Computed values

formula & symmetry & case & theory & result \\
\hline
C₄TaW₂Zr & C2/m, #12 & - & MS2 & density of states N(E) averaged over approximately EF ± 0.2 eV 0.231 states/eV per atom \\
C₆H₂F₂N₂O & P2₁2₁2₁, #19 & - & rVV10 & compression modulus 13 GPa \\
GdOH & R-3m & +3% biaxial strain in the (0001) plane & PBEsol+SOC & net spin moment 2.32 Bohr magnetons per atom \\
BrClPb & Cmmm, #65 & in the CaBrCl lattice & rev-vdW-DF2 & directionally averaged hole effective mass (harmonic mean) 0.760 m_e \\
F₆Mn₂Pb & P3̄1m, #162 & - & PBEsol+SOC & largest local magnetic moment (spin contribution) 4.543 Bohr magnetons; magnitude of the largest atomic orbital magnetic moment 0.007 Bohr magnetons \\
HgSe₃Zn₂ & P1, #1 & - & HSE06 hybrid DFT & volume per atom 22.7 Å³/atom \\
Bi₃S₄ & R3̄m, #166 & biaxially strained by -0.8% in the (0001) plane & HSE06+D3(BJ) & theoretical band gap 0.00 eV \\
Sn2Si4GeC & Pm & +1.12% shear strain between [001] and [010] & r2SCAN meta-GGA & ⟨dNN⟩ 2.204 Å; shortest Sn–neighbor distance in the first coordination shell 2.331 Å; maximum distance from Sn to its first-shell neighbors 2.732 Å \\
Pd₄PtRuSi₃ & Amm2, #38 & - & r2SCAN meta-GGA & compression modulus 193 GPa \\
F₅MnSc & C2/c, #15 & - & HISS & conduction-band effective mass 0.71 m_e \\
B₂Mo₃ & P4/mbm, #127 & - & mBEEF & formation energy -0.32 eV per atom \\
Mo₂NbSe₄Te₂ & P3m1, #156 & - & rev-vdW-DF2 & density of states N(E) averaged over approximately EF ± 0.2 eV 0.435 states/eV per atom; electron spin polarization in an energy window around EF -7.66 %; largest local magnetic moment (spin contribution) 0.252 Bohr magnetons \\